## CaHf2N4Sc(110) surface [Imma], 6.9 Å slab
HSE results
calculated band gap: 0.00 eV

## Ge2Mn3SiZr3(10-10) surface [P-62m], 5.7 Å slab
HSE results
remark: doubtful
work function: 3.46 eV

## scandium aluminate [P2_1/m]
MACE-MPA-0 (machine-learned potential) results
lowest optical phonon at the zone centre (negative if imaginary): 119.2 cm⁻¹

## AsBi3Sb4U4 [I-42m]
GGA-PBEsol results
net moment: 0.61 μB/atom

## Nb5W2(100) surface [I4/mmm], 6.4 Å slab
GGA-PBEsol results
density of states within about 0.2 eV of the Fermi level: 1.185 states/eV per atom

## stannite Ag2CdGeSe4
PET-OMAD-S (machine-learned potential) results
shear modulus (Hill average): 14.41 GPa
Young's modulus (Hill average): 39.67 GPa
elastic constant C11: 64.54 GPa
elastic constant C12: 48.45 GPa
elastic constant C13: 47.14 GPa
elastic constant C33: 67.70 GPa

## AsLaPt, (110)-cut slab, ~7 Å thick, indexed on the ordered crystal's axes, outermost La replaced by Eu
r²SCAN results
work function: 3.70 eV

## AlGaMgPt2 [Fmm2]
r²SCAN results
density: 10.21 g/cm³
mean distance to the nearest neighbour: 2.578 Å
lattice constant b: 8.617 Å
mean distance from Ga to its 4 nearest neighbours: 2.579 Å
mean distance from Al to its 4 nearest neighbours: 2.592 Å

## CrB-type nickel monoboride, substitutional indium impurity at the nickel site, 1 out of 12
r²SCAN results
density of states within about 0.4 eV of the Fermi level: 0.378 states/eV per atom

## Fe6SiSn [P4/mmm]
GGA-PBEsol results
density of states within about 0.4 eV of the Fermi level: 0.887 states/eV per atom
spin polarisation near the Fermi level: -15.14 %
largest spin moment on one atom: 2.656 μB

## C40 niobium disilicide(0001) surface, 13.1 Å slab
DFT-LDA results
density of states within about 0.2 eV of the Fermi level: 0.666 states/eV per atom

## In5NP2Sb2 [R3m]
PET-OMat-S (machine-learned potential) results
lowest optical phonon at the zone centre (negative if imaginary): 26.30 cm⁻¹

## Cl6LiPbRb(11-20) surface [P312], 9.9 Å slab
HSEsol results
electron affinity: 6.05 eV

## Al2As2Sr [P6_3/mmc], neutral arsenic vacancy defect, 40-atom supercell, elemental reference states
HSE results
remark: doubtful: it includes the strain energy of another functional's geometry
defect formation energy: 3.81 eV

## AsP2Y4 [P2_1/m], neutral phosphorus vacancy defect, periodic cell with 28 atoms
r²SCAN results
density of states within about 0.4 eV of the Fermi level: 0.620 states/eV per atom

## C4HfTi3 [Cmce]
PET-OMat-S (machine-learned potential) results
shear modulus (Hill average): 138.5 GPa
Young's modulus (Hill average): 343.0 GPa
highest zone-centre vibration of the computed cell: 684.2 cm⁻¹
energy of mixing from TiC and HfC in the P63/mmc structure: 30.89 meV/atom
Poisson's ratio (Hill average): 0.239
longitudinal speed of sound in a polycrystal: 7.749 km/s